Simulation summary

crystal & space group & case & functional & remark & result \\
\hline
Pt5AlSi & P4/mmm & Ga substituting for Al, 1 in 4 & GGA-PBEsol & - & N(E) within ~0.4 eV of E$_{F}$ 0.457 states/eV per atom \\
Nb6SnS8 & P-3 & P substituting for S (6-fold site), 1 in 16 & optB86b-vdW & - & N(E) within ~0.4 eV of E$_{F}$ 0.381 states/eV per atom \\
Au$_{4}$Cu & I4/mmm & In incorporated on the Au sublattice (InAu) (next to 8 Au and 4 Cu), sublattice concentration 1/20 & LDA & doubtful: the k-mesh, or the interpolation on it, may be too coarse & N(E) within ~0.4 eV of E$_{F}$ 0.264 states/eV per atom \\
HfSiTi & P31m & - & HISS & - & N(E) within ~0.4 eV of E$_{F}$ 0.373 states/eV per atom \\
CHf$_{2}$N$_{3}$Ta$_{2}$ & P$\bar{3}$m1 & - & LDA & - & N(E) within ~0.4 eV of E$_{F}$ 0.310 states/eV per atom \\
NiRh$_{4}$ & I4/mmm & neutral Ni vacancy (VNi), 25 atoms/cell & HSE & - & N(E) within ~0.4 eV of E$_{F}$ 0.923 states/eV per atom \\
C$_{4}$NbTaTi$_{2}$ & R$\bar{3}$m & neutral Ti vacancy (VTi), 32 atoms/cell & BEEF-vdW & - & N(E) within ~0.4 eV of E$_{F}$ 0.267 states/eV per atom \\
Ir$_{2}$SbY$_{5}$ & Fmmm & - & BEEF-vdW & - & N(E) within ~0.4 eV of E$_{F}$ 0.885 states/eV per atom \\
Pt$_{5}$RhTa$_{6}$ & Immm & - & GGA-PBEsol & - & N(E) within ~0.4 eV of E$_{F}$ 0.579 states/eV per atom \\
Co$_{2}$FeGa & P4/mmm & neutral Co antisite on the Fe site (CoFe), 32 atoms/cell & GGA-PBEsol & - & N(E) within ~0.4 eV of E$_{F}$ 0.694 states/eV per atom; spin polarisation in the vicinity of the Fermi level -23.75 %; cell spin magnetic moment 37.81 μ_B; largest atomic spin magnetic moment 2.747 μ_B \\
FeNNi$_{2}$Pd & P4/mmm & - & vdW-DF2 & - & N(E) within ~0.4 eV of E$_{F}$ 1.047 states/eV per atom; spin polarisation in the vicinity of the Fermi level -36.87 %; largest atomic spin magnetic moment 2.578 μ_B \\
Au$_{2}$Mg$_{3}$Zn$_{4}$ & C2/m & Li incorporated on the Zn sublattice (LiZn) (next to 2 Au, 6 Mg and 2 Zn), sublattice concentration 1/16 & vdW-DF3-opt1 & - & N(E) within ~0.4 eV of E$_{F}$ 0.307 states/eV per atom \\
FeMnAl2 & P4/mmm & Zn substituting for Fe, 1 in 8 & optB86b-vdW & - & N(E) within ~0.4 eV of E$_{F}$ 0.837 states/eV per atom; spin polarisation in the vicinity of the Fermi level -24.07 % \\
CoFe$_{2}$Mn$_{2}$ & Cm & - & GGA-PBEsol & - & N(E) within ~0.4 eV of E$_{F}$ 1.517 states/eV per atom \\
TiFe3C & Pm-3m & W substituting for Ti, 1 in 8 & HSE & - & N(E) within ~0.4 eV of E$_{F}$ 0.257 states/eV per atom \\
Ti2W2AlC3 & P-6m2 & Cd substituting for Al (next to 6 Al and 6 W), 12.5% Cd & r²SCAN & doubtful: the cells may differ in a second way, such as a distortion that only some of them made, so their differences needn't come from the stated change & N(E) within ~0.4 eV of E$_{F}$ 0.440 states/eV per atom \\
Ca4ZnAl & P4/mmm & - & r2SCAN+D3(BJ) & - & N(E) within ~0.4 eV of E$_{F}$ 0.653 states/eV per atom \\
La$_{4}$Pt & I4/m & - & MS0 & doubtful: the average over energy may be far from the value at the Fermi level itself, and can even change the other way & N(E) within ~0.4 eV of E$_{F}$ 1.236 states/eV per atom \\
Al$_{4}$Ca$_{2}$LaSi$_{4}$Y & C2/m & - & HISS & - & N(E) within ~0.4 eV of E$_{F}$ 0.314 states/eV per atom \\
AuCa$_{2}$Ge$_{4}$Ni$_{3}$ & P$\bar{4}$m2 & neutral Au antisite on the Ni site (AuNi) (5-fold site), 30 atoms/cell & GGA-PBEsol & - & N(E) within ~0.4 eV of E$_{F}$ 0.492 states/eV per atom \\
C$_{4}$Ge$_{2}$Si$_{5}$Sn & Pmm2 & neutral Si vacancy (VSi) (site 5 of 5), 48 atoms/cell & HSEsol & - & N(E) within ~0.4 eV of E$_{F}$ 0.065 states/eV per atom \\
Ir$_{3}$O$_{8}$Ru & R$\bar{3}$ & neutral O vacancy (VO) (next to 2 Ir and 1 Ru), 24 atoms/cell & r²SCAN & doubtful: the average over energy may be far from the value at the Fermi level itself, and can even change the other way & N(E) within ~0.4 eV of E$_{F}$ 0.608 states/eV per atom \\
CoNi$_{2}$Pt & P4/mmm & - & r²SCAN & - & N(E) within ~0.4 eV of E$_{F}$ 0.885 states/eV per atom; spin polarisation in the vicinity of the Fermi level -70.47 %; largest atomic spin magnetic moment 2.106 μ_B \\
AlBaGa$_{2}$Zn & I$\bar{4}$m2 & neutral O interstitial (O$_{i}$), 25 atoms/cell & r²SCAN & - & N(E) within ~0.4 eV of E$_{F}$ 0.321 states/eV per atom \\
CoCu & R3m & Au substituting for Cu (site 4 of 4), 6.25% Au & r²SCAN & - & N(E) within ~0.4 eV of E$_{F}$ 0.585 states/eV per atom; spin polarisation in the vicinity of the Fermi level -51.08 %; cell spin magnetic moment 28.42 μ_B; largest atomic spin magnetic moment 1.922 μ_B \\
ScNbGe & I4/mmm & neutral Sc vacancy, 30-atom cell & r²SCAN & - & N(E) within ~0.4 eV of E$_{F}$ 0.760 states/eV per atom \\
TiNb2 & I4/mmm & Ta substituting for Ti, 1 in 9 & BEEF-vdW & - & N(E) within ~0.4 eV of E$_{F}$ 1.627 states/eV per atom \\
ordered Nb$_{2}$W$_{0.5}$Mo$_{2.5}$ & P4/mmm & - & GGA-PBEsol & - & N(E) within ~0.4 eV of E$_{F}$ 0.595 states/eV per atom \\
La$_{2}$P$_{3}$Rh$_{4}$Sc & P$\bar{4}$m2 & neutral Sc antisite on the Rh site (ScRh) (site 1 of 3), 30 atoms/cell & GGA-PBEsol & - & N(E) within ~0.4 eV of E$_{F}$ 0.549 states/eV per atom \\
Ti2Ni2Cu2InAl & P-4m2 & Ta substituting for Ti (14-fold site), 1 in 8 & r2SCAN+SOC & - & N(E) within ~0.4 eV of E$_{F}$ 0.439 states/eV per atom \\
Ga$_{3}$Rh$_{4}$Sr$_{2}$Zn & C222 & Sn incorporated on the Ga sublattice (SnGa) (4-fold site), sublattice concentration 1/9 & vdW-DF2 & - & N(E) within ~0.4 eV of E$_{F}$ 0.376 states/eV per atom \\
Zr3Ir2NiZnAl2 & Cm & - & GGA-PBEsol & - & N(E) within ~0.4 eV of E$_{F}$ 0.574 states/eV per atom \\